Simulation summary

When trigonal rubidium neptunium fluoride Rb$_2$NpF$_6$ (space group P$\bar{3}$1m) is calculated with r2SCAN+U, the formation energy is -3.56 eV/atom.

We ran r2SCAN+rVV10 on Tl3La3ZrS8 (space group R-3m) and found that its formation energy is -1.73 eV/atom.

When monoclinic PdGa$_2$Br$_4$Cl$_4$ (space group C2/m) is calculated with r2SCAN+rVV10, the formation energy is -0.99 eV/atom.

We ran r2SCAN+rVV10 on orthorhombic strontium bismuth antimonide Sr$_2$BiSb$_2$ (space group Immm) and found that its formation energy is -0.93 eV/atom.

We ran r2SCAN on triclinic K$_2$Cl$_3$F$_6$ (space group P$\bar{1}$) and found that its formation energy is -1.48 eV/atom.

We ran r2SCAN+U on Cs11LiMn4O16 (space group I-42m) and found that its formation energy is -1.81 eV/atom.

When tetragonal zirconium oxide ZrO$_2$ (space group P4/n) is calculated with r2SCAN, the formation energy is -3.69 eV/atom. In experiments on ZrO2 (phase not stated), the formation enthalpy is -1080 kJ/mol (298 K).

When Pd5Pt2Zn4 (space group C2/m) is calculated with r2SCAN, the formation energy is -0.44 eV/atom.

We ran r2SCAN+rVV10 on rhombohedral Y$_8$Ge$_3$Te$_4$S (space group R$\bar{3}$m) and found that its formation energy is -1.59 eV/atom.

We ran r2SCAN on tetragonal strontium cobalt ruthenium silicide SrCoRuSi$_2$ (space group I$\bar{4}$m2) and found that its formation energy is -0.59 eV/atom.

When triclinic C$_{10}$H$_9$AuBrNS (space group P$\bar{1}$) is calculated with r2SCAN+rVV10, the formation energy is 0.01 eV/atom.

When tetragonal intermetallic Ti$_2$MnAu (space group P4/mmm) is calculated with r2SCAN, the formation energy is -0.30 eV/atom.

We ran r2SCAN on EuV2Al20 (space group Fd-3m) and found that its formation energy is -0.21 eV/atom.

We ran r2SCAN+rVV10 on monoclinic rubidium neodymium dysprosium sulfide Rb$_3$NdDy$_2$S$_6$ (space group C2/m) and found that its formation energy is -2.16 eV/atom.

When tetragonal tantalum vanadium platinum nitride TaV$_2$PtN (space group P4/mmm) is calculated with r2SCAN, the formation energy is -0.94 eV/atom.

We ran r2SCAN on orthorhombic niobium chromium boride NbCr$_2$B$_4$ (space group Immm) and found that its formation energy is -0.55 eV/atom.

When orthorhombic intermetallic CaYPt$_2$ (space group Amm2) is calculated with r2SCAN, the formation energy is -1.15 eV/atom.

When monoclinic Ca$_4$PCl$_5$ (space group C2/m) is calculated with r2SCAN+rVV10, the formation energy is -2.48 eV/atom.

When CaEuCd2Pb2 (space group P3m1) is calculated with r2SCAN, the formation energy is -0.54 eV/atom.

We ran r2SCAN on RhAl4Ge (space group I41/amd) and found that its formation energy is -0.47 eV/atom.

When tetragonal potassium ytterbium cadmium arsenide K$_2$YbCdAs$_2$ (space group P$\bar{4}$m2) is calculated with r2SCAN+rVV10, the formation energy is -0.86 eV/atom.

When tetragonal scandium cobalt copper carbide Sc$_2$CoCuC (space group P4/mmm) is calculated with r2SCAN, the formation energy is -0.37 eV/atom.

We ran r2SCAN+U on monoclinic KMn(SO$_4$)$_2$ (space group C2/m) and found that its formation energy is -1.84 eV/atom.

When monoclinic lithium chromium vanadium oxide Li$_2$CrV$_3$O$_8$ (space group C2/c) is calculated with r2SCAN+U, the formation energy is -2.46 eV/atom.